{"compound": "In₄N₃Sb", "space_group": "Pm3̄m, No. 221", "method": "SCAN+rVV10", "heat of formation [eV atom⁻¹]": 0.8}
{"compound": "Ba4Pd2CuAuP4", "space_group": "Imm2", "method": "PET-OMat-S (machine-learned potential)", "heat of formation [eV atom⁻¹]": -0.9}
{"compound": "Li₂Sc₃Zn", "space_group": "P4/mmm, No. 123", "method": "DFT (r2SCAN)", "heat of formation [eV atom⁻¹]": 0.0}
{"compound": "Y3Sc5O4", "space_group": "C2", "method": "optB86b-vdW", "remark": "doubtful: it includes the strain energy of another functional's geometry", "heat of formation [eV atom⁻¹]": -2.1}
{"compound": "BrCa₂IO", "space_group": "C2/m, No. 12", "method": "SevenNet-l3i5 (machine-learned potential)", "heat of formation [eV atom⁻¹]": -2.3}
{"compound": "F₄Na₂OSTe", "space_group": "Cm, No. 8", "method": "DFT-PBEsol", "heat of formation [eV atom⁻¹]": -1.8}
{"compound": "Hg₇PbSSe₇", "space_group": "P3m1, No. 156", "method": "DFT-PBEsol", "heat of formation [eV atom⁻¹]": -0.2}
{"compound": "Hf3SSe3Te2", "space_group": "P3m1", "method": "DFT (r2SCAN)", "remark": "doubtful: it includes the strain energy of another functional's geometry", "heat of formation [eV atom⁻¹]": -1.4}
{"compound": "As₆CdGe₃MgZn", "space_group": "P1, No. 1", "method": "MS1", "remark": "doubtful: it includes the strain energy of another functional's geometry", "heat of formation [eV atom⁻¹]": -0.1}
{"compound": "La₂SnZn₂", "space_group": "Immm, No. 71", "method": "DFT (r2SCAN)", "heat of formation [eV atom⁻¹]": -0.5}
{"compound": "Be₂PbSb₄Sn", "space_group": "I4̄, No. 82", "method": "rev-vdW-DF2", "heat of formation [eV atom⁻¹]": 0.1}
{"compound": "AlMg₆Sn", "space_group": "P4/mmm, No. 123", "method": "DFT (LDA)", "remark": "doubtful: it includes the strain energy of another functional's geometry", "heat of formation [eV atom⁻¹]": -0.1}